rock-salt neptunium monotelluride, I_Te center, site fraction 1/16
functional: LDA
remark: doubtful: it includes the strain energy of another functional's geometry
substitution energy: 0.42 eV

tetragonal SrAuCuGe2 (space group I-4m2), (100) surface plane, t_film = 8.7 Å
functional: HSE06
remark: doubtful
density of states within about 0.2 eV of the Fermi level: 0.315 states/eV per atom

orthorhombic LaAg2Al2 (space group Fmmm)
functional: r2SCAN
calculated band gap: 0.00 eV

monoclinic Ti2Se3 (space group P21/m), (010) surface plane, t_film = 3.5 Å
functional: r2SCAN+D3(BJ)
surface energy: 0.68 J/m2